Simulation summary

| Formula | System | Functional | Remark | Result |
|---|---|---|---|---|
| monoclinic HfO$_{2}$($\bar{1}$11) hydroxylated to 2.3 bridged and 2.3 terminal OH groups/nm² | C atom (in C9H16HfN2; bonded to 2 H, N and Hf) of the adsorbed product of the step O-Hf(C5H5)(NMe2)2* + O → O-Hf(C5H5)(NMe2)(NMeCH2)* + OH (earlier: HfCp(NMe2)3 binds at O-H and loses NMe2 as HNMe2), coverage 0.76 per nm² | HSE06 ΔSCF on r2SCAN+rVV10 geometries | its lab check passed, but had no case like this; the product may have lower forms | C 1s core ionization energy (relative to the vacuum level of the surface with no adsorbate, calibrated using one experimental peak) 289.67 eV |
| Br-terminated Si(100)-(2×1) (one Br per dimer atom) | C atom (in C2H6Al; bonded to 3 H and Al; one of 2 alike) of reacted AlMe3 (split into C2H6AlBr (with Br from the slab, with no bond to the surface) and CH3 (on Si)), coverage 0.85 per nm² | PBEsol ΔSCF on r2SCAN+rVV10 geometries | its lab check passed, but had no case like this; other products may be lower | C 1s core ionization energy (relative to the vacuum level of the surface with no adsorbate, calibrated using one experimental peak) 288.71 eV |
| hydroxylated (0001) surface of hexagonal La$_{2}$O$_{3}$ with 10.0 OH groups per nm² | C atom (in C7H11NZr; bonded to 3 H and N; one of 2 alike) of the adsorbed product of the step O-H* + O-Zr(C5H5)(NMe2)2* → (O)2Zr(C5H5)(NMe2)* + HNMe2 (earlier: ZrCp(NMe2)3 binds at O-H and loses NMe2 as HNMe2), coverage 0.83 per nm² | HSE06 ΔSCF on r2SCAN+rVV10 geometries | its lab check passed, but had no case like this; one of several forms of this termination; the surface is metastable, as it has a lower form; the product may have lower forms; a little less sure, as it converged slowly | C 1s core ionization energy (relative to the vacuum level of the surface with no adsorbate, calibrated using one experimental peak) 289.05 eV |
| (101) surface of α-cristobalite SiO$_{2}$ with a single-silanol density of 4.9 nm⁻² | C atom (bonded to H and 2 C; one of 3 alike) of intact adsorbed Sc(MeCp)3, coverage 0.61 per nm² | HSE06 ΔSCF on r2SCAN+rVV10 geometries | its lab check passed, but had no case like this; partly dissociated, with a bond stretched by over 18% | C 1s core ionization energy (relative to the vacuum level of the surface with no adsorbate, calibrated using one experimental peak) 288.40 eV |
| clean (0001) surface of cobalt | C atom (in C2H5N; bonded to 3 H and N) of the adsorbed product of the step NMe2* → MeN=CH2* + H* (earlier: NMe2 is adsorbed alone), coverage 1.19 per nm² | RPBE ΔSCF on r2SCAN+rVV10 geometries | its lab check passed, but had no case like this; the product may have lower forms | C 1s core-level binding energy relative to E$_{F}$ (calibrated against one experimental peak) 285.43 eV |
| (10$\bar{1}$0)-oriented β-Si$_{3}$N$_{4}$ with surface concentrations of 4.5 × 10¹⁴ NH$_{2}$/cm² and 4.5 × 10¹⁴ NH/cm² | C atom (bonded to 3 H and Al; C-Al 1.98 Å) of intact adsorbed AlMe2Cl, coverage 0.76 per nm² | r2SCAN ΔSCF on r2SCAN+rVV10 geometries | its lab check passed, but had no case like this | C 1s core ionization energy (relative to the vacuum level of the surface with no adsorbate, calibrated using one experimental peak) 287.77 eV |
| monoclinic ZrO$_{2}$($\bar{1}$11) hydroxylated to 4.5 bridged OH groups/nm² | C atom (bonded to 3 C) of intact adsorbed benzaldehyde, coverage 0.75 per nm² | PBEsol ΔSCF on r2SCAN+rVV10 geometries | its lab check passed, but had no case like this; a bond of the surface opens | C 1s core ionization energy (relative to the vacuum level of the surface with no adsorbate, calibrated using one experimental peak) 289.61 eV |
| hydroxylated α-Al$_{2}$O$_{3}$ (0001) facet with bridge-bonded OH at a surface concentration of 15.3/nm² | C atom (in C4H10AlO4; bonded to 3 H and C; one of 2 alike) of the adsorbed product of the step O-AlMe(OiPr)* + O3 → O-AlMe(OCMe2-OOOH)* (earlier: AlMe2(OiPr) monomer binds at O-H and loses Me as CH4), coverage 0.73 per nm² | HSE06 ΔSCF on r2SCAN+rVV10 geometries | its lab check passed, but had no case like this; the product may have lower forms | C 1s core ionization energy (relative to the vacuum level of the surface with no adsorbate, calibrated using one experimental peak) 289.03 eV |